According to r2SCAN meta-GGA, monoclinic La₄C₇ [P2₁/c] has a volume of 17.6 Å^3/atom.

According to r2SCAN+rVV10 shifted to the HSE06 gap, triclinic CsHg₂PuCl₈ [P1̄] has an index of refraction at 589 nm along a principal axis tilted 26° from a of 1.75, a refractive index n at 35° from [010] (λ = 589 nm) of 1.82 and a refractive index n for 589 nm light polarised at 17° to the c axis of 1.91.

According to r2SCAN meta-GGA, monoclinic PtCu₃Zn₆ [P2₁/m] has a N(E_F) of 0.25 per eV per atom.

At the r2SCAN meta-GGA level, zircon-type HfSiO₄ shows a bulk modulus of 237 GPa.

According to r2SCAN meta-GGA, orthorhombic TlSr₂NdCu₂O₇ [Pmm2] has a ΔH_f of -2.07 eV per atom.

At the r2SCAN+U level, KCeP4O12 [P21/c] shows a mean Bader charge on potassium atoms of 0.88 e, a mean Bader charge on cerium atoms of 2.38 e, a mean Bader charge on phosphorus atoms of 3.88 e and a mean Bader charge on oxygen atoms of -1.56 e.

According to r2SCAN meta-GGA, monoclinic GeO₂ [C2/m] has a m* of holes at 9° from the c-axis of 1.6 m₀, an effective mass of holes in the b direction of 3.9 m₀ and a hole effective mass at 9° from the a* axis of 7.7 m₀.

At the r2SCAN meta-GGA level, orthorhombic EuPdIn₂ [Cmcm] shows a shear modulus of 27.4 GPa, a Young's modulus of 71.8 GPa, a Poisson ratio (ν) of 0.31, a calculated density of 8.59 g/cc, a B of 61.8 GPa and an A^U of 0.80.